Calculated properties

[r2SCAN] Rb2CaCl2I2 (I4/mmm), +1% biaxial strain in the (001) plane: energy relative to the unstrained cell = 1.150 meV/atom, mean in-plane stress, positive in tension = 0.468 GPa
[PBEsol] rhombohedral ordered CaSe0.5Te0.5 (No. 160): lowest optical phonon at the zone centre (negative if imaginary) = 26.68 cm⁻¹, mean lattice thermal conductivity at 300 K = 1.771 W/(m K), lattice thermal conductivity across the c axis at 300 K = 2.051 W/(m K), lattice thermal conductivity along the c axis at 300 K = 1.210 W/(m K), mean lattice thermal conductivity at 300 K with a single isotope of each element = 1.788 W/(m K)
[HISS] trigonal Ga2Al2N3P (No. 156), +2.4% axial strain in the [1-100] direction: density of states within about 0.2 eV of the Fermi level = 0.009 states/eV per atom
[CAM-B3LYP+SOC] Sr2Ca2Pb2P2BiSb (Cm) (remark: doubtful: it relaxed to a cell whose proportions differ from the given one's by over 8%): computed smallest direct gap = 2.019 eV
[rVV10] triclinic Sn3STe4Se (No. 1): formation energy = -0.2 eV/atom
[optB88-vdW] hexagonal YCuAs (No. 194): volume = 19 Å³/atom
[r2SCAN] rhombohedral Ca2LaNbO6 (No. 146), (0001) biaxial strain, ε∥ = +2%, ε⊥ = 0: static dielectric constant = 24 [measured: unstrained Ca2LaNbO6 (P21/c): static permittivity 20.6 (ceramic, at 9.4 GHz)]
[r2SCAN] monoclinic Ca4MnFeN4 (No. 8) (remark: not the ground state): computed band gap = 0.3 eV
[r²SCAN+rVV10] monoclinic W2OF8 (No. 12), (001) biaxial strain, ε∥ = +3.6%, ε⊥ = 0: mean distance to the nearest neighbour = 1.883 Å, longest distance from F to its first shell of neighbours = 2.090 Å
[SevenNet-0 (machine-learned potential)] monoclinic SnPbGe3Si3 (No. 6), (001)-plane biaxial strain: -0.8% (remark: without LO-TO splitting): highest zone-center phonon = 341 cm-1
[MACE-MPA-0 (machine-learned potential)] tetragonal Ru2Ga3 (No. 139), -0.75% axial strain in the [100] direction: lowest optical phonon at the zone centre (negative if imaginary) = 96.01 cm⁻¹
[PBEsol] orthorhombic Hf3NiIr2Cu3Al3 (No. 44): longitudinal speed of sound in a polycrystal = 4.448 km/s, transverse speed of sound in a polycrystal = 1.889 km/s, elastic Debye temperature = 259.5 K
[PBEsol] monoclinic CaMgAgAu (No. 8): volume = 22 Å³/atom
[PBEsol] rhombohedral InAsSnS (No. 160): formation energy = -0.2 eV/atom
[LDA] trigonal Zr2SSeTe2 (No. 156): formation energy = -1.0 eV/atom
[TM] tetragonal Ni5SbTe2 (No. 139), under an applied pressure of 2 GPa: computed band gap = 0.0 eV
[PET-OMAD-S (machine-learned potential)] monoclinic Ti2Ta4N3 (No. 8) (remark: without LO-TO splitting): highest zone-center phonon = 633 cm-1
[LDA] HfNb2Ti3N6 (P312): density of states within about 0.4 eV of the Fermi level = 0.530 states/eV per atom
[r2SCAN] monoclinic La3Fe2RuCo6 (No. 12): magnetic moment = 1.1 μB/atom
[r2SCAN] L12 VPd3, +0.75% axial strain in the [111] direction (remark: not the ground state): lattice constant a = 3.882 Å, density = 10.51 g/cm³, mean distance to the nearest neighbour = 2.737 Å, shortest distance from Pd to its first shell of neighbours = 2.737 Å, longest distance from Pd to its first shell of neighbours = 2.754 Å, mean transverse strain = -0.167 %
[r2SCAN] orthorhombic CuAl (No. 38): formation energy = 0.0 eV/atom [measured: CuAl (η2, C2/m): formation enthalpy -39.9 kJ/mol]
[MEAM (force field)] tetragonal MnFe2Ni (No. 139): shear modulus (Hill average) = 47.48 GPa, Young's modulus (Hill average) = 129.4 GPa, elastic constant C11 = 194.7 GPa, elastic constant C12 = 146.2 GPa, elastic constant C13 = 138.4 GPa, elastic constant C33 = 182.5 GPa
[rVV10] trigonal Hf2PtS4Se2 (No. 156): formation energy = -1.2 eV/atom
[r2SCAN] trigonal Ga4N2AsSb (No. 156): density = 5.930 g/cm³, mean distance to the nearest neighbour = 2.217 Å, lattice constant a = 3.269 Å, lattice constant c = 15.24 Å, mean distance from the N site to its 4 nearest neighbours = 1.981 Å